DFT results

With optB88-vdW//rev-vdW-DF2, we obtain for the bond scission of adsorbed CH2ICHO that gives CH2ICH* and O* on ruthenium (0001) (remark: not checked against measurements) a ΔE of reaction with adsorbates at infinite separation of -0.94 eV. With HSE06 on r²SCAN geometries, we obtain for an In atom (bonded to 5 O; 3.03 Å from the defect) at interstitial H (charge -1; as a hydroxyl; nearest metals Zn at 2.3 Å, Ga at 2.3 Å, Zn at 2.6 Å, Zn at 2.7 Å and In at 2.7 Å) in In-Ga-Zn oxide (amorphous, 4:2:3 metal atomic ratio) (remark: such values missed their lab check, which had only other elements; a learned potential made the glass; metals trap two of the electrons, and in HSE06 such forms are almost never as stable as charge +1) a C_Q(¹¹⁵In) of 187 MHz. Calculations on Ge in place of one Si atom 0.4 Å below the Si-terminated TaSi2(10-12) surface with RPBE on rescaled rev-vdW-DF2 geometries (remark: the same calculation in rev-vdW-DF2 missed its lab check on pure metals) yield a substitutional energy of Ge at the Si site (μ_Ge and μ_Si from the pure solids) of -0.16 eV and a seg. energy (ref. like site at depth 4.2 Å, negative favors this site) of -0.70 eV. With HSE06 + transition-state theory with a kT/h prefactor, we obtain for vacant O site near the boundary between non-crystalline HfO2 and non-crystalline In2O3 (1.3 Å into the amorphous In2O3 from interface 1, total charge +2, reaction: H in the O vacancy + H on a nearby anion → the vacancy + H2) (remark: one path at one site in one model; not checked against measurements) a zero-point-corrected log10 of the reverse reaction rate in s⁻¹ at 125 °C of 10.6 and a zero-point-corrected log10 of the reverse reaction rate in s⁻¹ at 400 °C of 11.8. With r²SCAN-D4//ωB97X-D3(BJ), we obtain for the gas-phase dissociative electron attachment e⁻ + Ni(MeCp)(allyl) → Ni(allyl)⁻ + MeCp (remark: not checked against measurements) a thermodynamic threshold (T = 0 K) of 3.35 eV. With RPBE//rev-vdW-DF2, we obtain for dissociation of adsorbed CO2 into adsorbed CO and an adsorbed O atom on Al-terminated γ-TiAl(110) (remark: not checked against measurements) a ΔE of reaction with adsorbates at infinite separation of -1.48 eV. With r²SCAN on HSE06 geometries, we obtain for O-site N next to O-site N in monoclinic hafnium dioxide (charge +1, spin 1/2, on the O site with 3 Hf at a mean 2.08 Å and the O site with 3 Hf at a mean 2.08 Å, about C1 symmetry, nucleus: N with 1 N at 1.36 Å and 3 Hf at 2.19 to 2.20 Å, part of the defect, 1.36 Å from the atom with the most spin) (remark: in a test radical the isotropic part was over 25% off the all-electron value) an isotropic ¹⁴N hfcc of 10.7 MHz and an axial part b of the ¹⁴N hyperfine interaction (A∥ = a_iso + 2b) of 12.6 MHz. Calculations on Y-Ta co-doped Pbcn Hf0.5Zr0.5O2 (3.12 cat.% Y, 3.12 cat.% Ta) (stress-free, Hf15Zr15YTaO64 SQS supercell, one configuration) with r²SCAN+rVV10 (remark: not checked against measurements) yield a shortest lattice parameter of the pseudocubic cell of 4.960 angstrom, a b_pc (a_pc ≤ b_pc ≤ c_pc) of 5.206 angstrom and a longest edge of the pseudocubic cell of 5.689 angstrom. With HSE06 on r²SCAN geometries, we obtain for an O atom (bonded to 1 In, 1 Ga and 1 Zn; to 1 In, 1 Ga and 2 Zn without the defect; 3.78 Å from the defect) at interstitial H (charge -1; as a hydroxyl; nearest metals Ga at 2.5 Å, Ga at 2.6 Å, Zn at 2.6 Å, Ga at 2.8 Å and Zn at 2.9 Å) in a-InGaZnO4 obtained at a quenching rate of 270 K ps⁻¹ (remark: such values missed their lab check; a learned potential made the glass; it may ionize in a larger cell; metals trap two of the electrons, and in HSE06 such forms are almost never as stable as charge +1) a NQCC C_Q for ¹⁷O of 3.71 MHz. Calculations on an ordered monolayer of the thiol C11H22S (R-SH → RS* + H*, R = undec-10-enyl, H* on a surface anion) on clean anatase TiO2(101) surface (2-molecule cell, 3.45 molecules/nm²) with r²SCAN+rVV10 on rev-vdW-DF2 geometries (remark: not checked against measurements; protons moved, so the layer isn't quite the equation's product) yield an energy change per molecule on reaction of the gas with the uncoated surface (negative if energy is released) of -1.64 eV. Calculations on Be-substituted polar orthorhombic Hf0.5Zr0.5O2 with Be on 6.25% of cation sites and 3.12% of the O sites vacant to compensate it (stress-free, Hf15Zr15Be2O62 SQS supercell, one configuration) with LDA (remark: not checked against measurements) yield a ⟨ε_∞⟩ of 5.12. Calculations on epsilon-dititanium nitride (space group P42/mnm, #136) (relaxed using the r2SCAN functional) with HSE06 yield an areal ballistic conductance for transport normal to the (001) plane of 0.823 ×10¹⁵ S/m², an areal ballistic conductance for transport normal to the (100) plane of 0.417 ×10¹⁵ S/m², an areal ballistic conductance for transport normal to the (110) plane of 0.413 ×10¹⁵ S/m², an areal ballistic conductance for transport normal to the (101) plane of 0.744 ×10¹⁵ S/m² and an areal ballistic conductance for transport normal to the (111) plane of 0.694 ×10¹⁵ S/m².